With rev-vdW-DF2, we obtain for the reaction SiH2I2* → SiH2I* + I* on Si-terminated TaSi2(10-12) precovered with 7.9 CH3 per nm² (1.53 nm² cell) (remark: the layer has a lower arrangement that the search missed; the surface itself rearranges; a lower path, on which other bonds change too, may exist; the barrier may be too low, as DFT didn't follow the whole path) a breaking I-Si bond distance at the TS of 3.27 Å, an absolute value of the transition-state imaginary frequency, frozen slab of 24 cm⁻¹, a net Bader charge of the adsorbate at the transition state of -0.65 e and a ZPE(TS) − ZPE(reactant state) of -0.03 eV.